Relaxed structures from a DFT study of an As vacancy near the interface of Al2O3 on In0.5Ga0.5As(110)

They can include metastable forms and reference structures, such as a clean host or a free molecule. Learned potentials proposed many of the starting structures, and made any amorphous part.

A periodic cell (Al60As53Ga30H4In24O90, charge +3), relaxed in r2SCAN:
261
Lattice="11.849 0 0 0 12.4576 0 0.4713 -0.3127 30.4117" pbc="T T T"
As 1.688 4.137 0.131
As 1.652 8.213 0.145
As 7.354 8.258 0.15
As 1.669 12.438 0.266
As 7.821 4.142 0.408
Ga 3.122 6.191 0.464
Ga 9.078 1.902 0.592
Ga 8.896 6.452 0.618
Ga 8.929 10.029 0.688
Ga 2.773 10.289 0.709
Ga 2.81 2.097 0.794
As 7.745 12.284 0.784
H 8.561 12.301 2.061
In 0.232 4.122 2.301
In 0.284 8.221 2.364
In 6.069 8.215 2.42
In 0.189 12.346 2.419
In 6.144 4.162 2.459
As 10.455 6.197 2.525
As 4.425 10.255 2.543
As 10.506 2.019 2.591
As 4.484 2.119 2.6
As 4.464 6.159 2.57
As 10.462 10.239 2.6
In 5.857 12.393 2.635
As 1.776 4.114 4.55
As 7.665 8.249 4.535
Ga 3.083 1.997 4.636
Ga 9.007 1.993 4.578
As 7.691 4.099 4.593
Ga 3.142 6.209 4.611
Ga 9.044 6.195 4.57
As 1.764 8.241 4.555
Ga 3.124 10.305 4.624
Ga 9.039 10.311 4.614
As 1.756 12.373 4.563
As 7.621 12.383 4.621
In 11.69 4.088 6.23
In 0.163 8.271 6.591
In 6.13 8.26 6.645
In 0.179 12.371 6.618
As 10.362 1.938 6.703
As 4.482 2.037 6.714
In 6.141 4.088 6.705
As 4.513 6.152 6.677
As 10.367 6.233 6.708
As 4.499 10.317 6.68
As 10.394 10.327 6.687
In 6.11 12.386 6.739
As 1.683 8.31 8.745
Ga 3.152 10.315 8.737
As 7.679 -0.063 8.826
Ga 3.429 1.537 8.826
Ga 9.026 2.01 8.798
As 7.697 4.085 8.796
Ga 9.023 6.17 8.796
Ga 3.431 6.662 8.759
As 7.685 8.248 8.761
Ga 9.058 10.324 8.763
As 1.697 12.331 8.771
As 4.493 6.143 10.844
As 4.505 10.315 10.781
As 10.38 10.322 10.834
In 0.171 -0.089 10.923
In 6.095 -0.065 10.923
As 10.348 1.939 10.892
As 4.471 2.029 10.937
In 6.122 4.077 10.879
As 10.374 6.225 10.88
In 6.11 8.248 10.861
In 0.171 8.278 10.911
In 11.712 4.071 11.306
Ga 3.122 6.218 12.909
As 1.776 8.274 12.942
Ga 3.202 10.315 12.87
Ga 8.941 10.342 12.86
As 1.773 -0.12 12.966
As 7.598 -0.037 13.038
Ga 8.971 2.005 13.029
As 1.834 4.085 12.954
As 7.62 4.099 13.018
Ga 8.992 6.174 13.002
As 7.628 8.23 12.972
Ga 3.121 1.943 13.069
In 11.85 -0.129 14.915
As 10.261 10.283 14.87
As 4.593 10.381 14.87
As 10.454 2.032 15.004
As 4.4 6.154 14.989
As 10.437 6.158 15.007
In 11.932 8.318 14.974
In 12.043 4.083 15.071
In 6.015 8.21 15.076
As 4.47 2.003 15.166
In 6.035 4.083 15.162
In 6.224 -0.015 15.339
Ga 2.622 6.457 16.706
Ga 3.029 10.32 16.733
As 1.638 -0.08 16.915
Ga 8.899 10.257 16.945
Ga 2.803 2.048 17.039
As 7.939 3.816 17
Ga 9.018 6.011 17.045
As 1.397 8.495 17.146
As 7.576 8.057 17.18
As 1.512 4.27 17.315
As 7.804 -0.025 17.44
Ga 9.646 1.719 17.39
H 4.014 10.439 17.956
H 7.112 4.015 18.25
O 3.586 6.638 18.338
O 10.317 9.999 18.28
O 10.85 2.843 18.463
O 3.39 1.46 18.889
O 9.966 5.555 18.855
O 10.473 0.512 18.991
O 4.987 4.066 19.146
Al 11.343 4.466 19.138
Al 10.961 11.354 19.21
Al 2.096 0.139 19.298
Al 3.807 5.29 19.426
Al 3.852 7.849 19.596
Al 7.023 8.448 19.633
O 5.153 9.03 19.576
Al 9.728 9.104 19.722
O 8.037 9.877 19.678
O 0.776 11.191 19.714
O 8.744 7.662 19.859
Al 11.17 1.838 19.982
Al 4.019 2.684 19.996
O 6.252 11.565 20.068
O 2.766 4.091 20.224
O 3.183 11.272 20.233
O 1.101 1.364 20.273
Al 8.982 6.033 20.26
O 2.272 8.362 20.34
Al 4.842 10.613 20.342
O 5.922 2.29 20.42
Al 6.239 4.006 20.42
O 0.677 5.684 20.394
O 7.338 5.383 20.536
O 4.517 6.508 20.54
Al 1.86 10.107 20.534
O 11.267 8.544 20.655
Al 6.296 0.668 20.778
O 10.912 3.605 20.753
O 10.058 10.757 20.756
Al 8.074 11.192 20.776
Al 0.761 7.386 20.892
O 8.032 0.521 21.104
O 6.689 7.947 21.398
Al 1.652 4.611 21.499
Al 5.931 6.32 21.625
O 10.652 1.175 21.677
O 3.535 2.146 21.674
Al 1.847 1.782 21.807
O 5.437 4.5 21.93
O 9.806 5.936 21.872
Al 11.154 9.954 21.98
O 5.213 0.4 22.086
O 1.162 9.968 22.149
O 4.955 10.176 22.108
Al 8.993 1.401 22.235
Al 10.177 4.202 22.256
O 7.738 10.479 22.402
O 1.124 3.199 22.523
O 8.718 3.136 22.61
Al 6.435 9.249 22.561
O 2.613 5.443 22.715
O 0.547 7.069 22.699
O 1.4 0.494 22.964
Al 4.8 1.967 23.005
Al 10.606 7.151 23.007
Al 11.451 0.414 23.06
O 5.183 6.597 23.187
O 10.396 8.878 23.178
Al 4.733 11.594 23.249
O 11.009 11.238 23.305
Al 4.312 5.029 23.356
O 8.913 0.431 23.715
O 11.111 4.388 23.723
Al 1.937 9.661 23.714
O 2.866 8.18 23.83
O 6.428 1.957 23.894
Al 1.943 6.617 23.915
Al 7.93 11.379 23.963
Al 7.568 3.297 24.116
O 4.251 3.411 24.052
O 3.183 10.889 24.135
O 4.07 0.734 24.176
O 6.109 8.741 24.194
O 6.229 11.676 24.205
Al 0.444 2.994 24.302
O 11.157 1.559 24.363
Al 4.504 7.656 24.413
Al 2.325 0.564 24.493
O 10.1 6.713 24.627
Al 10.688 10.033 24.606
O 6.889 4.748 24.661
O 3.58 6.027 24.919
O 0.668 9.677 24.914
O 2.036 2.237 24.974
O 8.835 10.261 24.968
Al 9.487 1.275 25.227
Al 5.984 0.667 25.276
Al 11.206 5.336 25.264
O 8.797 2.914 25.352
O 0.884 6.392 25.389
Al 3.678 2.784 25.587
O 12.055 3.837 25.862
Al 6.53 8.513 25.909
O 2.037 -0.205 26.044
O 7.697 0.459 25.966
Al 3.302 11.013 25.969
O 7.496 7.012 26.077
O 4.796 8.184 26.142
Al 9.245 7.031 26.157
Al 6.822 5.313 26.292
O 4.9 11.458 26.335
O 5.008 1.806 26.355
O 10.749 10.319 26.389
Al 3.766 5.61 26.649
O 2.978 3.986 26.745
O 10.174 5.649 26.767
O 2.496 9.706 26.832
Al 0.635 9.943 26.767
Al 8.952 10.096 26.794
O 10.067 1.408 26.881
O 7.107 9.815 26.95
O 5.353 5.433 27.105
Al 1.167 6.812 27.134
Al 8.957 3.046 27.154
Al 1.305 3.668 27.234
O 9.424 8.366 27.294
O 2.881 6.958 27.446
O 7.706 4.306 27.487
Al 3.712 8.565 27.529
O 12.134 8.27 27.586
Al 7.89 0.334 27.729
Al 5.724 10.727 27.717
Al 1.742 0.329 27.799
O 0.93 1.983 27.823
O 0.729 5.263 27.952
O 0.486 11.467 27.963
O 9.049 11.465 27.992
Al 4.945 1.21 28.094
Al 11.072 1.858 28.23
O 6.257 -0.127 28.321
O 3.366 0.581 28.265
O 8.01 1.986 28.276
O 10.377 3.5 28.324
Al 10.843 5.2 28.341
O 4.692 9.585 28.53
Al 10.65 8.247 28.608
Al 6.916 3.319 28.842
Al 10.707 11.479 28.76
O 5.401 2.559 29.073
O 10.503 6.595 29.359
O 10.687 0.714 29.504
O 10.575 9.809 29.487
H 4.702 5.88 29.77

A periodic cell (Al60As53Ga30H4In24O90, charge -1), relaxed in r2SCAN:
261
Lattice="11.849 0 0 0 12.4576 0 0.4713 -0.3127 30.4117" pbc="T T T"
As 1.602 4.079 0.242
As 1.619 8.17 0.218
As 7.36 8.208 0.232
As 1.61 12.358 0.334
As 7.812 4.115 0.459
Ga 3.077 6.124 0.561
Ga 9.065 1.876 0.681
Ga 8.904 6.411 0.724
Ga 8.932 9.992 0.756
As 7.724 12.242 0.807
Ga 2.718 2.03 0.886
Ga 2.734 10.228 0.862
H 8.524 12.258 2.094
In 0.215 4.068 2.491
In 6.113 4.124 2.542
In 6.084 8.114 2.549
In 0.274 8.162 2.487
In 0.142 12.287 2.53
As 4.466 2.054 2.58
As 10.437 6.142 2.627
As 4.418 10.175 2.64
As 10.468 1.973 2.664
As 4.41 6.103 2.666
As 10.416 10.168 2.684
In 5.838 12.33 2.72
Ga 3.08 2.016 4.65
As 1.721 12.351 4.633
Ga 8.996 1.965 4.692
As 1.676 4.046 4.723
As 7.639 4.045 4.679
As 7.63 8.082 4.702
As 1.728 8.161 4.671
Ga 8.933 10.203 4.7
Ga 3.047 10.256 4.712
As 7.596 12.334 4.689
Ga 9.127 6.043 4.774
Ga 3.105 6.079 4.771
As 4.417 1.988 6.715
As 10.395 1.979 6.724
In 11.922 8.122 6.72
As 10.325 10.216 6.715
As 4.466 10.28 6.723
In 11.899 12.297 6.676
In 5.992 4.094 6.765
As 10.575 5.882 6.838
In 5.948 8.109 6.771
In 6.038 12.38 6.796
As 4.254 6.065 6.95
In 0.559 3.7 7.154
Ga 2.71 2.083 8.53
As 1.656 12.331 8.741
As 7.65 -0.008 8.845
Ga 9.072 2.045 8.812
As 7.652 4.097 8.801
Ga 9.067 6.159 8.793
As 7.66 8.22 8.765
As 1.648 8.341 8.802
Ga 3.08 10.327 8.757
Ga 8.964 10.336 8.777
Ga 2.711 6.129 9.082
In 0.628 4.517 10.386
As 4.242 2.134 10.685
In 5.936 0.096 10.835
In 11.923 0.096 10.822
As 10.577 2.345 10.764
In 5.982 4.116 10.83
In 6.065 8.283 10.839
As 4.483 10.376 10.775
As 10.316 10.459 10.839
As 4.447 6.236 10.853
As 10.431 6.208 10.859
In 11.902 8.383 10.875
Ga 9.073 2.173 12.8
As 1.753 4.175 12.823
Ga 3.141 10.382 12.827
Ga 8.865 10.464 12.818
As 1.746 -0.019 12.871
As 7.586 0.153 12.908
Ga 3.091 2.088 12.899
As 7.593 4.179 12.935
Ga 3.13 6.226 12.902
Ga 9.019 6.221 12.905
As 1.749 8.316 12.894
As 7.636 8.296 12.935
In 11.855 -0.039 14.819
As 10.24 10.378 14.831
As 4.606 10.48 14.819
As 10.452 2.126 14.879
In 12.043 4.17 14.927
In 11.949 8.423 14.928
In 5.986 4.133 15.043
As 4.383 6.23 15.005
As 10.442 6.25 14.967
In 6.005 8.284 15.004
As 4.428 2.054 15.077
In 6.273 0.099 15.236
Ga 2.6 6.51 16.687
Ga 3.078 10.406 16.705
As 1.596 -0.043 16.899
As 7.892 3.929 16.923
Ga 8.927 10.333 16.912
Ga 2.794 2.07 16.97
Ga 9.018 6.102 16.96
As 7.569 8.13 17.146
As 1.426 8.581 17.131
Ga 9.515 1.913 17.163
As 1.471 4.298 17.262
As 7.819 0.07 17.411
H 4.043 10.562 17.957
H 7.161 4.024 18.246
O 3.559 6.642 18.338
O 10.327 9.989 18.28
O 10.77 2.786 18.405
O 9.967 5.543 18.833
O 3.403 1.456 18.878
Al 11.302 4.398 19.015
O 10.437 0.448 19.101
O 4.984 4.066 19.132
Al 10.989 11.332 19.206
Al 2.105 0.15 19.261
Al 3.785 5.279 19.395
Al 3.858 7.843 19.584
Al 7.039 8.444 19.597
O 5.155 9.024 19.564
Al 9.74 9.095 19.714
O 8.05 9.872 19.681
O 0.802 11.175 19.716
Al 11.147 1.802 19.937
O 8.76 7.654 19.867
Al 4.025 2.675 19.978
O 6.275 11.561 20.053
O 2.779 4.071 20.224
Al 9.007 6.02 20.238
O 3.203 11.287 20.247
O 1.101 1.362 20.254
Al 4.857 10.616 20.307
O 5.942 2.293 20.404
Al 6.244 4.01 20.389
O 0.74 5.716 20.434
O 2.306 8.371 20.367
O 7.352 5.379 20.532
O 4.524 6.49 20.522
Al 1.892 10.114 20.534
Al 6.325 0.668 20.747
O 10.934 3.599 20.694
O 11.288 8.528 20.666
O 10.07 10.719 20.77
Al 8.117 11.192 20.765
Al 0.799 7.396 20.913
O 8.05 0.516 21.116
O 6.692 7.944 21.378
Al 1.668 4.609 21.489
Al 5.942 6.314 21.601
O 10.677 1.207 21.706
O 3.549 2.133 21.669
Al 1.854 1.775 21.782
O 5.45 4.489 21.917
O 9.833 5.921 21.863
Al 11.176 9.934 21.974
O 5.256 0.407 22.073
O 4.978 10.182 22.089
Al 9.016 1.399 22.237
Al 10.225 4.184 22.22
O 1.185 9.963 22.152
O 7.76 10.475 22.394
O 1.136 3.191 22.515
Al 6.453 9.249 22.537
O 8.749 3.136 22.605
O 2.626 5.426 22.726
O 0.572 7.085 22.73
O 1.419 0.489 22.956
Al 4.825 1.963 22.991
Al 10.628 7.137 23.005
Al 11.471 0.409 23.06
O 5.203 6.583 23.174
O 10.413 8.865 23.181
Al 4.76 11.598 23.228
Al 4.327 5.017 23.339
O 11.033 11.229 23.3
O 8.939 0.426 23.719
O 11.132 4.375 23.716
Al 1.963 9.651 23.712
O 2.895 8.17 23.827
O 6.454 1.956 23.895
Al 1.964 6.608 23.923
O 4.277 3.404 24.048
Al 7.955 11.372 23.952
Al 7.604 3.29 24.112
O 3.206 10.883 24.132
O 4.089 0.722 24.151
O 6.137 8.73 24.174
O 6.255 11.674 24.191
Al 0.469 2.982 24.296
O 11.19 1.54 24.379
Al 4.53 7.64 24.403
Al 2.347 0.551 24.485
O 10.125 6.699 24.63
Al 10.712 10.021 24.597
O 6.933 4.743 24.659
O 3.602 6.016 24.915
O 0.696 9.665 24.91
O 2.063 2.226 24.959
O 8.858 10.257 24.96
Al 9.514 1.263 25.237
Al 6.007 0.653 25.278
Al 11.233 5.323 25.267
O 8.829 2.905 25.352
O 0.91 6.382 25.401
Al 3.695 2.777 25.581
O 12.088 3.825 25.857
Al 6.558 8.505 25.894
O 2.061 -0.209 26.044
O 7.722 0.452 25.968
Al 3.326 11.012 25.971
O 7.529 7.007 26.071
O 4.824 8.169 26.122
Al 9.28 7.021 26.171
O 5.014 1.788 26.339
Al 6.858 5.304 26.291
O 4.933 11.454 26.311
O 10.772 10.297 26.368
Al 3.783 5.597 26.647
O 2.992 3.974 26.742
O 10.209 5.638 26.773
O 2.522 9.695 26.822
Al 0.652 9.928 26.771
Al 8.987 10.086 26.793
O 10.094 1.402 26.887
O 7.138 9.811 26.926
O 5.377 5.431 27.077
Al 8.992 3.04 27.159
Al 1.184 6.801 27.154
Al 1.319 3.65 27.252
O 9.453 8.357 27.302
O 2.904 6.95 27.437
O 7.743 4.304 27.487
Al 3.741 8.553 27.518
O 12.151 8.261 27.589
Al 7.927 0.328 27.736
Al 5.758 10.725 27.698
Al 1.762 0.301 27.831
O 0.947 1.959 27.824
O 0.751 5.248 27.957
O 0.496 11.439 27.958
O 9.084 11.453 27.984
Al 4.963 1.209 28.094
O 6.284 -0.13 28.302
O 3.395 0.548 28.259
Al 11.088 1.837 28.259
O 8.044 1.982 28.273
O 10.409 3.49 28.318
Al 10.863 5.192 28.37
O 4.743 9.566 28.482
Al 10.67 8.231 28.643
Al 10.729 11.46 28.812
Al 6.963 3.316 28.867
O 5.435 2.58 29.012
O 10.522 6.586 29.368
O 10.706 0.686 29.514
O 10.585 9.79 29.506
H 4.626 5.799 29.828

A periodic cell (Al60As53Ga30H4In24O90, net moment 1 μB), relaxed in r2SCAN:
261
Lattice="11.849 0 0 0 12.4576 0 0.4713 -0.3127 30.4117" pbc="T T T"
As 1.629 8.255 0.198
As 7.358 8.26 0.205
As 1.629 0.008 0.325
As 1.573 4.156 0.322
As 7.799 4.151 0.446
Ga 3.062 6.191 0.539
Ga 9.067 1.922 0.679
Ga 8.896 6.45 0.685
Ga 8.927 10.041 0.742
Ga 2.727 10.325 0.838
As 7.717 12.304 0.825
Ga 2.727 2.124 0.944
H 8.527 12.305 2.106
In 0.263 8.235 2.442
In 6.105 4.178 2.526
In 6.043 8.22 2.491
In 0.172 12.376 2.519
In 0.225 4.139 2.591
As 4.413 6.172 2.626
As 10.431 6.211 2.596
As 4.412 10.286 2.619
In 5.842 -0.019 2.743
As 10.48 2.04 2.67
As 4.429 2.148 2.694
As 10.442 10.263 2.651
As 1.732 -0.033 4.648
As 7.659 4.121 4.644
As 1.738 8.244 4.622
As 7.653 8.253 4.587
As 7.611 -0.019 4.709
Ga 9.027 2.052 4.699
Ga 3.076 6.158 4.695
Ga 9.05 6.187 4.67
Ga 3.066 10.335 4.695
Ga 8.99 10.341 4.67
Ga 3.055 2.097 4.785
As 1.639 4.136 4.889
In 11.93 8.244 6.642
In 0.117 -0.037 6.713
As 4.5 6.173 6.711
In 6.091 8.286 6.685
As 4.467 10.343 6.719
As 10.367 10.345 6.712
In 6.025 -0.007 6.805
As 10.418 2.068 6.759
In 6.084 4.065 6.76
As 10.39 6.146 6.751
As 4.397 2.06 6.852
In 0.219 4.123 7.229
As 1.71 -0.07 8.792
As 7.651 -0.05 8.843
Ga 9.046 1.991 8.814
As 7.703 4.096 8.809
Ga 9.039 6.211 8.817
Ga 3.327 6.606 8.768
As 1.651 8.331 8.761
As 7.658 8.262 8.781
Ga 9.012 10.338 8.778
Ga 3.095 10.362 8.764
Ga 2.941 2.084 8.917
In 0.336 4.026 10.268
As 10.443 2.071 10.847
As 10.463 6.069 10.835
As 4.483 6.15 10.829
As 4.481 10.329 10.793
As 10.361 10.319 10.837
In 11.964 -0.062 10.868
In 6.054 -0.039 10.918
As 4.448 2.016 10.909
In 6.086 4.052 10.859
In 11.94 8.224 10.891
In 6.076 8.26 10.86
As 1.71 4.084 12.681
Ga 3.06 6.153 12.843
Ga 8.924 10.35 12.841
As 1.768 -0.071 12.914
Ga 9.037 2.06 12.921
Ga 9.06 6.142 12.907
As 7.657 8.206 12.938
As 1.763 8.267 12.899
Ga 3.157 10.338 12.853
As 7.635 0.009 12.995
Ga 3.114 2.042 12.987
As 7.627 4.115 12.988
As 4.607 10.396 14.84
In 11.863 -0.111 14.85
As 10.474 2.058 14.941
In 12.069 4.105 14.88
As 4.37 6.153 14.934
In 11.96 8.335 14.943
As 10.272 10.293 14.851
As 10.455 6.174 14.97
In 6.009 8.199 15.006
As 4.445 2.008 15.132
In 6.007 4.084 15.092
In 6.252 0.015 15.277
Ga 2.623 6.458 16.663
Ga 3.067 10.347 16.718
As 1.618 -0.082 16.907
Ga 8.918 10.276 16.909
Ga 2.799 2.044 16.999
As 7.918 3.85 16.957
Ga 9.028 6.032 16.979
As 7.571 8.065 17.145
As 1.43 8.514 17.135
As 1.483 4.267 17.227
Ga 9.586 1.809 17.259
As 7.819 0.004 17.422
H 4.039 10.5 17.96
H 7.165 3.99 18.265
O 3.585 6.616 18.311
O 10.322 9.977 18.273
O 10.819 2.804 18.43
O 9.971 5.535 18.836
O 3.396 1.438 18.889
O 10.456 0.469 19.04
O 4.981 4.045 19.132
Al 11.334 4.424 19.06
Al 10.973 11.331 19.194
Al 2.097 0.129 19.273
Al 3.789 5.264 19.389
Al 3.849 7.827 19.563
Al 7.03 8.426 19.596
O 5.15 9.007 19.559
Al 9.73 9.087 19.708
O 8.037 9.857 19.668
O 0.782 11.165 19.719
Al 11.157 1.807 19.949
O 8.752 7.645 19.859
Al 4.019 2.664 19.984
O 6.259 11.548 20.058
O 2.764 4.065 20.212
Al 8.994 6.011 20.235
O 3.189 11.262 20.238
O 1.099 1.348 20.263
O 2.287 8.346 20.344
Al 4.845 10.595 20.31
O 5.931 2.279 20.413
Al 6.24 3.994 20.391
O 0.704 5.684 20.394
O 7.342 5.368 20.524
O 4.509 6.481 20.515
Al 1.874 10.091 20.526
O 10.927 3.593 20.718
O 11.276 8.523 20.653
Al 6.306 0.654 20.758
O 10.058 10.724 20.754
Al 8.092 11.179 20.754
Al 0.776 7.375 20.887
O 8.036 0.503 21.109
O 6.684 7.93 21.374
Al 1.653 4.597 21.481
Al 5.928 6.305 21.596
O 10.661 1.182 21.687
O 3.541 2.136 21.673
Al 1.85 1.768 21.79
O 5.439 4.483 21.912
O 9.815 5.917 21.859
Al 11.167 9.934 21.964
O 5.229 0.393 22.076
O 1.177 9.95 22.146
O 4.965 10.166 22.089
Al 9.001 1.388 22.231
Al 10.198 4.183 22.228
O 7.749 10.462 22.385
O 1.127 3.185 22.514
Al 6.442 9.235 22.534
O 8.732 3.124 22.603
O 2.613 5.422 22.709
O 0.555 7.059 22.701
O 1.408 0.486 22.96
Al 4.814 1.954 22.997
Al 10.613 7.134 22.994
Al 11.459 0.405 23.055
O 5.186 6.579 23.167
O 10.409 8.863 23.17
Al 4.745 11.583 23.231
Al 4.314 5.012 23.333
O 11.024 11.225 23.29
O 8.927 0.419 23.715
O 11.117 4.376 23.712
Al 1.953 9.649 23.71
O 2.878 8.164 23.817
O 6.44 1.946 23.893
Al 1.95 6.603 23.908
Al 7.945 11.362 23.94
O 4.266 3.402 24.046
Al 7.585 3.282 24.11
O 3.201 10.873 24.134
O 4.076 0.719 24.161
O 6.125 8.723 24.171
O 6.246 11.666 24.185
Al 0.451 2.983 24.29
O 11.172 1.541 24.368
Al 4.515 7.638 24.396
Al 2.332 0.561 24.49
O 10.108 6.701 24.621
Al 10.704 10.02 24.591
O 6.92 4.741 24.652
O 3.585 6.012 24.906
O 0.684 9.662 24.906
O 2.048 2.234 24.965
O 8.85 10.251 24.952
Al 9.496 1.259 25.235
Al 5.987 0.637 25.284
O 8.813 2.902 25.349
Al 11.215 5.327 25.258
O 0.893 6.383 25.387
Al 3.689 2.779 25.583
O 12.065 3.828 25.849
Al 6.543 8.506 25.891
O 2.04 -0.209 26.04
O 7.71 0.452 25.969
Al 3.318 11.022 25.972
O 7.516 7.009 26.07
O 4.809 8.171 26.117
Al 9.267 7.03 26.162
O 5.01 1.796 26.344
Al 6.844 5.306 26.282
O 4.928 11.471 26.304
O 10.764 10.317 26.364
Al 3.771 5.603 26.64
O 2.982 3.979 26.741
O 10.199 5.649 26.769
O 2.511 9.705 26.821
Al 0.644 9.94 26.765
Al 8.975 10.096 26.784
O 10.086 1.408 26.885
O 7.126 9.817 26.919
O 5.364 5.431 27.073
Al 1.17 6.806 27.138
Al 8.978 3.043 27.154
Al 1.305 3.657 27.228
O 9.444 8.369 27.291
O 2.888 6.956 27.429
O 7.728 4.307 27.481
Al 3.727 8.559 27.513
O 12.14 8.268 27.582
Al 7.912 0.335 27.736
Al 5.749 10.732 27.692
Al 1.75 0.314 27.825
O 0.941 1.978 27.831
O 0.743 5.252 27.95
O 0.49 11.451 27.965
O 9.07 11.46 27.984
Al 4.952 1.213 28.096
O 3.387 0.541 28.239
O 6.273 -0.126 28.306
Al 11.078 1.85 28.256
O 8.032 1.988 28.275
O 10.394 3.5 28.317
Al 10.855 5.2 28.361
O 4.729 9.577 28.474
Al 10.659 8.248 28.631
Al 10.717 11.477 28.799
Al 6.946 3.323 28.857
O 5.421 2.58 29.029
O 10.511 6.599 29.361
O 10.694 0.703 29.515
O 10.575 9.807 29.5
H 4.59 5.842 29.789
